Simulation summary

r2SCAN predicts that Be<sub>3</sub>P<sub>2</sub> (#142) has an atomic volume of 13.2 Å3/atom.
r²SCANh predicts that Cr2TcO6 (P-31m) has a ρ of 5.67 g/cc and a formation energy ΔE<sub>cp</sub> relative to the most competing phases of 76 meV atom⁻¹.
r2SCAN predicts that Al<sub>2</sub>Ge<sub>3</sub>N<sub>4</sub> (#29) has a ΔE<sub>f</sub> of -0.70 eV/atom.
r2SCAN predicts that TiFe<sub>2</sub>Zn (#225) has an atomic volume of 13.4 Å3/atom.
r2SCAN predicts that AlB2-type UB<sub>2</sub> (remark: the magnetic order is undecided) has a total magnetic moment per atom of 0.40 Bohr magnetons per atom.
r2SCAN gives Cs3Rb2Au5 (R-3m) a ΔE<sub>f</sub> of -0.29 eV/atom.
r²SCAN+U gives SrCeMnCrO<sub>6</sub> (#7) an atomic volume of 11.7 Å3/atom.
r2SCAN predicts that NbFeC (#129) has a bulk modulus of 229 GPa.